DFT results

When the surface reaction AlH(CH3)Cl* → AlHCl* + CH3* on θ-phase CuAl2(101) (Al/Cu termination) is calculated with rev-vdW-DF2, the Al-C distance in the transition state (breaking bond) is 2.55 Å, the magnitude of the transition state's imaginary frequency (rigid slab) is 95 cm-1, the net Bader charge on the adsorbate in the transition state is -0.36 e and the zero-point correction to the forward barrier is -0.04 eV.